Computed values

rVV10 predicts that IO2F [Cc] has a mean distance from I to its 4 nearest neighbours of 1.980 Å. r²SCAN gives CaIn2PbIBr5 [P1] a mean distance from I to its 4 nearest neighbours of 3.344 Å.